- Hg2Cd6S7Se [P3m1]: Stillinger-Weber (force field) volume 25.3 Å³/atom
- Cd4MnSe4Te [I-4]: GGA-PBEsol lowest optical phonon at the zone centre (negative if imaginary) 42.15 cm⁻¹